* CuSiSO2 (space group Pmc2_1): r²SCAN+SOC (remark: doubtful: it includes the strain energy of another functional's geometry) energy of mixing ΔE_mix (reference states: CuSiO3 and CuSiS3, both in space group Pmma) 58.09 meV per atom